We ran harmonic transition-state theory on r2SCAN+rVV10//rev-vdW-DF2 on decomposition of adsorbed CH3CH(CH3)NCCHNC(CH3)CH3 to adsorbed CH3CH(CH3)NCCH and adsorbed CH3C(CH3)N on Co/Si-terminated CoSi(100) (remark: the same calculation in rev-vdW-DF2 missed its lab check on barriers; the barrier may be too low, as DFT didn't follow the whole path; the slab's lower magnetic state isn't used) and found that its lg(k_fwd/s⁻¹) at 200 °C is -1.5, its lg(k_fwd/s⁻¹) at 300 °C is 1.1, its lg(k_fwd/s⁻¹) at 400 °C is 3.0, its log₁₀(k_−1/s⁻¹), reverse step, per site with θ = 1 for each reacting adsorbate, T = 300 °C is -2.1 and its base-10 logarithm of the reactive sticking coefficient at 300 °C is 0.0.

When the Al adatom on Al-terminated CsCl-type RuAl(111) (ideal cut, lowest-energy termination) is calculated with RPBE (remark: not checked against measurements; this ideal face wouldn't be stable in equilibrium; uses lower magnetic states in which it wasn't relaxed), the 300 °C effective formation energy referred to the bulk crystal at stoichiometry is -0.06 eV.

When 1T-nickel ditelluride [P-3m1] (r2SCAN-relaxed structure) is calculated with r2SCAN + SOC + Boltzmann transport with a constant mean free path (remark: the same calculation in r2SCAN missed its lab check; without dispersion, so weakly bound layers or chains may lie too far apart), the 295 K Hall concentration (unsigned, from the mean Hall coefficient) is 2.11 ×10²² cm⁻³ and the Hall-effect mobility at 295 K per nm of carrier mean free path is 1.92 cm2/V·s.

When isolated Ga atom on a suspended pristine 1H-MoSe2 monolayer (adsorption site, 81-atom periodic sheet) is calculated with r2SCAN+rVV10 (remark: the spin state depends on the k-mesh), the HOMO energy relative to the vacuum level on the atom's side is -3.90 eV and the bottom empty electronic level, measured from the vacuum level on the side where the atom sits is -3.79 eV.

When an Al atom (in C2H6Al; bonded to 2 C, and to 3 Rh of the surface) of reacted AlHMe2 (split into C2H6Al (on Rh) and H (on Rh)) on bare Rh(111) (coverage 1.01 per nm²) is calculated with r2SCAN ΔSCF on r2SCAN+rVV10 geometries (remark: its lab check passed, but had no case like this; its calibration, in a metal, may not carry over; other products may be lower), the Al 2p3/2 binding energy (referenced to the Fermi level, calibrated to one measured line) is 72.40 eV.

When the reaction HfI4 → HfI3* + I* at a full inhibitor layer of pyridine (bound by pyridine → pyridine*; 2.5 per nm²), less one molecule per cell, on bare Ru(0001) surface (1.57 nm² supercell, gas pressure 10 Pa) is calculated with transition-state theory on rev-vdW-DF2//r2SCAN+rVV10 (remark: not checked against measurements; other bonds change too; the inhibitors move aside, over an unknown barrier; with estimated vibrations), the Arrhenius activation energy of the surface reaction starting from the adsorbed state at 250 °C is 0.22 eV, the decadic logarithm of the rate coefficient in s⁻¹ for reaction out of the adsorbed state at 250 °C is 11.0, the base-10 logarithm of the reverse rate coefficient in s⁻¹ at 250 °C is 11.7 and the log₁₀ of the forward reaction rate per surface site (s⁻¹) at 250 °C, back reaction ignored is 3.9.

We ran PBEsol on r2SCAN+rVV10 geometries on r-TiO2 (rutile phase) ((110) film strained 50% of the way to the lattice of WO2, space group Imma, the ideal rutile cell's axes a ≤ b) (remark: not checked against measurements) and found that its site-averaged aa component of the Ti Born effective charge tensor is 5.73 e, its bb component of the Born effective charge tensor averaged over Ti sites is 5.73 e, its mean Born effective charge Z*_cc of Ti is 7.50 e, its site-averaged aa component of the O Born effective charge tensor is -2.87 e, its bb component of the Born effective charge tensor averaged over O sites is -2.87 e and its mean Born effective charge Z*_cc of O is -3.75 e.

When H_i in a-In-Ga-O (In:Ga = 3:1) (180-atom supercell, sample 4) is calculated with r2SCAN (remark: a learned potential made the glass; not checked against measurements; the RPA puts such levels lower in energy; the trap may ionise in a larger cell), the E_C − ε(+1/-1) with each charge state at its lowest-energy site is -1.03 eV.

When the product complex of the gas-phase ligand exchange Ir(C2H4)2Cp + Al(CH3)3 → Ir(C2H4)2(CH3) + Al(CH3)2Cp (singlet) is calculated with ωB97X-D3(BJ), the S_rel (298 K, 1 bar, separated reactants as zero) is -199.2 J/(mol K), the bond length d_Ir–Al of the additional bond between the two reacting species is 2.44 angstrom, the Mayer bond order of the additional Ir–Al bond between the two reactants is 0.60, the bond length d_C–Al of the additional bond between the two reacting species is 2.77 angstrom, the Mayer bond order of the additional C–Al bond between the two reactants is 0.17 and the net charge of the first reactant fragment from Hirshfeld population analysis is 0.15 e.

We ran HSE06 on r2SCAN geometries on an In atom (bonded to 5 O; 2.98 Å from the defect) at interstitial H (charge -1; as a hydroxyl; nearest metals In at 2.6 Å, In at 2.7 Å, Ga at 2.8 Å, In at 2.8 Å and In at 3.0 Å) in amorphous InGaZnO4 (cooled at 270 K/ps) (remark: such values missed their lab check, which had only other elements; a learned potential made the glass; metals trap two of the electrons, and in HSE06 such forms are almost never as stable as charge +1; includes a lasting rearrangement of the glass; the sign means little, as η is near 1) and found that its QCC C_Q for In-115 is -155 MHz.

We ran r2SCAN+rVV10 on the band of the symmetric N-C stretch of CH3 bonded to N (mixed with the rock of CH3 bonded to N; Si-N stretch of N bonded to two C and Si; one mode per cell) at the reacting site after the step SiMe3(NMe2) → SiMe3* + NMe2* on p(2×2) asymmetric-dimer phase of bare Si(100) (computational cell 1.2 nm² in area) (remark: the product may have lower forms) and found that its bond length averaged over the stretching bonds is 1.451 angstrom, its interatomic force constant along the bond axis, from the Cartesian Hessian is 20.6 eV/Å² and its portion of the band attributable to the stated motion is 40 %.

We ran ωB97M(2)//PBE0-D3(BJ) on the gas-phase reaction [La(OtBu)3]2 → 2 La(OtBu)3 (remark: not checked against measurements) and found that its dissociation enthalpy ΔH at 298 K is 247.3 kJ/mol.

When an O atom (bonded to H and C; donating an H bond to O) of gaseous hexafluoroacetylacetone (enol) (Hhfac) (free molecule) is calculated with RPBE ΔSCF on r2SCAN+rVV10 geometries, the O 1s CEBE (vs. vacuum, calibrated to one measured line) is 540.22 eV and the oxygen 1s core-electron binding energy shift (ΔCEBE) from O bonded to 2 H in gaseous H2O is 0.32 eV.

We ran RPBE//rev-vdW-DF2 on the dissociation of adsorbed CH3C(O)NC into adsorbed CH2C(O)NC and H on Ni(111) (remark: not checked against measurements) and found that its ΔE_r (each adsorbed species calculated separately) is 1.25 eV.

We ran PBE0-D3(BJ)//ωB97X-D3(BJ) on the dissociative (e,2e) reaction of gas-phase SF4 leading to neutral SF3 and the F⁺ ion (remark: not checked against measurements) and found that its thermodynamic threshold energy at 0 K is 21.31 eV.

We ran PBEsol on t-HfO2:Lu (P42/nmc) with 18.8% Lu on the cation sublattice and 4.69% charge-compensating V_O on the O sublattice (relaxed lattice parameters and positions (zero stress), one Hf26Lu6O61 SQS, no configurational averaging) (remark: the same calculation in r2SCAN+rVV10 missed its lab check; the tetragonal cell is distorted, and is tetragonal only on average; nearer to cubic than to tetragonal) and found that its one third of the trace of the static dielectric tensor at fixed strain is 28.2, its smallest principal static relative permittivity, strain-clamped is 25.8, its second-largest principal static permittivity at constant strain is 28.1 and its maximum principal value of the clamped static dielectric tensor (constant strain) is 30.8.

When the reaction O-H* + hexyne → O-(hexyne·H)* (hexyne = 3-hexyne) on model of the native oxide film on cobalt, wurtzite CoO(0001) with bridging OH at a surface density of 5.7 nm⁻² (1.40 nm² of surface per supercell) is calculated with rev-vdW-DF2//r2SCAN+rVV10 (remark: not checked against measurements; this method nearly closes the oxide's gap), the annealed-surface reaction energy, separated reactants to adsorbed products is -1.84 eV.

We ran r2SCAN on HSE06 geometries on N on O's site in monoclinic ZrO2 [P21/c] (charge 0, spin 1/2, on the O site with 3 Zr at a mean 2.09 Å, about C1 symmetry, nucleus: Zr with 6 O at 2.04 to 2.27 Å and 1 N at 2.20 Å, 2.2 Å from the atom with the most spin) (remark: this charge is never the stable one) and found that its ⁹¹Zr quadrupole coupling constant C_Q is -28.7 MHz and its net spin within the atom's Voronoi cell is -0.009 electrons.

We ran LDA on r2SCAN+rVV10 geometries on an unsupported 8-cation-layer (101) slab cleaved from ferroelectric o-HfO2 (Pca21) (P_s along c, 2 × (F⁻ adsorbed on the + face, F replacing O on the − face) per cell of area 36 Å²) (remark: not checked against measurements; includes the effect of the field from its faces' net charge; it may have no barrier to the lower form; only metastable) and found that its area-normalized excess energy ΔE/2A (average of both faces, relative to the crystal and free HF and H2O at 0 K) is 0.948 J/m², its formation energy relative to bulk monoclinic P21/c and gas-phase HF and H2O at 0 K is 317.8 meV per cation and its surface charge-pair formation energy E_f with respect to the clean film (per pair, HF in, H2O out, favorable if negative) is -2.858 eV.

We ran r2SCAN on the 24 In atoms in amorphous oxide of In and Zn in the atomic ratio 1:2 (defect-free, melt-quenched sample 1) (remark: such values missed their lab check, which had only other elements; a learned potential made the glass) and found that its average magnitude of the ¹¹⁵In quadrupole coupling constant C_Q over all In atoms is 205 MHz, its mean absolute ¹¹⁵In quadrupolar coupling constant C_Q over the 13 sites coordinated by 5 O atoms is 210 MHz and its mean absolute ¹¹⁵In quadrupolar coupling constant C_Q over the 11 sites coordinated by 6 O atoms is 198 MHz.

When decomposition of adsorbed CF3C(O)CC(O)CF(O)O to adsorbed CF3C(O)CCO and adsorbed OCFO on the Cu(111) surface is calculated with optB88-vdW//rev-vdW-DF2 (remark: the same calculation in rev-vdW-DF2 missed its lab check), the activation energy (E_a) relative to the adsorbed reactant state is 0.48 eV.

We ran HSE06 on an O atom (bonded to 1 H at 0.96 Å and 1 Si at 1.61 Å with an angle of 121°; 5.3 Å into the amorphous SiO2 from the interface) in a stack of SiO2 on Si0.5Ge0.5(001) biaxially strained to the Si lattice constant (remark: one small model of the interface; the alloy is an ordered stand-in) and found that its ground-state O partial charge from intrinsic atomic orbitals is -0.86 e.

When substitutional Na on the Ti site in titanium trialuminide [I4/mmm] is calculated with r2SCAN (remark: not checked against measurements), the solution energy of Na relative to bulk Na and bulk Ti is 3.02 eV.

When B3-type GaN with cation-site occupancies of 8.33% Zn and 8.33% Si (relaxed lattice parameters and positions (zero stress), one Ga40Zn4Si4N48 SQS, no configurational averaging) is calculated with HSE06 on r2SCAN+rVV10 geometries (remark: not checked against measurements), the energy referenced to the wurtzite polymorph is -9.2 meV per formula unit.

When gaseous SiFClBr2 (name: dibromochlorofluorosilane) is calculated with r2SCAN-D4//ωB97X-D3(BJ), the adiabatic ionization potential is 10.46 eV.

When a surface Si atom (bonded to 2 Co and 2 Si, and to C of the adsorbate; level with the adsorbate-free surface's top heavy atom; one of 2 alike) beside intact adsorbed CF on (111)-oriented CoSi2 with a bare surface ending in the atomic planes Si, Co, Si (adsorbed at a surface density of 0.91 × 10¹⁴ per cm²) is calculated with r2SCAN ΔSCF on r2SCAN+rVV10 geometries (remark: its lab check passed, but had no case like this; at best metastable, as a reacted form is lower; a bond of the surface opens), the Si 2p3/2 binding energy (referenced to the Fermi level, calibrated to one measured line) is 98.97 eV, the Si 2p3/2 CLS relative to the substrate component is -0.42 eV, the Si 2p3/2 CLS in the initial-state approximation, relative to the substrate peak is -0.19 eV and the final-state relaxation term in BE(Si 2p3/2) − BE(substrate Si 2p3/2) is -0.23 eV.

When an O atom (bonded to 2 Ga and 1 Zn; 2.42 Å from the defect) at an O vacancy holding one H (charge -1; as H on metal; the missing O was bonded to 2 Ga and 1 Zn; nearest metals Ga at 1.3 Å, Ga at 2.0 Å, Zn at 2.1 Å, Ga at 3.1 Å and Ga at 3.3 Å) in amorphous oxide of Ga and Zn in the atomic ratio 2:1 is calculated with r2SCAN (remark: such values missed their lab check; a learned potential made the glass; metals trap two of the electrons, and in HSE06 such forms are almost never as stable as charge +1), the oxygen-17 quadrupolar coupling C_Q is 4.31 MHz and the electric field gradient asymmetry parameter is 0.06.

We ran HISS on Zn on Al's site near the interface of amorphous Al2O3 on amorphous InGaZnO4 (1.6 Å into the amorphous Al2O3 from interface 1, at a site bonded to 4 O, Fermi level at the VBM of amorphous InGaZnO4, against hcp Zn and fcc Al) (remark: one site in one model; not converged with the cell's size; a hybrid's energy for a metal is a doubtful reference; not checked against measurements) and found that its E_f (q = -1) is 6.70 eV.

We ran ωB97M-V//ωB97X-D3(BJ) on gaseous Hf(OiPr)3 (name: triisopropoxohafnium) and found that its contribution of hafnium 5d atomic orbitals to the molecular orbital that loses an electron on vertical ionization is 54 %, its contribution of hafnium 6s atomic orbitals to the molecular orbital that loses an electron on vertical ionization is 40 %, its contribution from outside the free atoms' occupied shells to the orbital emptied by vertical ionisation is 4 % and its RMS radius of the vertically ionized orbital is 1.7 angstrom.

When cyclo[CH2CH2CH2CH2CHCH] adsorbed on Si-terminated Mo3Si(110) is calculated with optB88-vdW//rev-vdW-DF2 (remark: the same calculation in rev-vdW-DF2 missed its lab check), the energy of adsorption (negative = exothermic) is -0.70 eV and the formation energy (reference species: CH4(g), H2(g)) is 4.51 eV.

We ran r2SCAN-D4//ωB97X-D3(BJ) on the gas-phase bond fission of RuO2F2 yielding RuO2F + F (remark: not checked against measurements) and found that its bond dissociation energy at 0 K is 3.36 eV.

When the gas-phase reaction SnH3(tBu) → SnH2 + isobutane is calculated with transition-state theory on ωB97M(2)//PBE0-D3(BJ) (remark: not checked against measurements), the log10 of the HPL rate constant k∞ in s⁻¹ at 200 °C is -11.5, the log10 of the HPL rate constant k∞ in s⁻¹ at 300 °C is -7.0 and the log10 of the HPL rate constant k∞ in s⁻¹ at 400 °C is -3.9.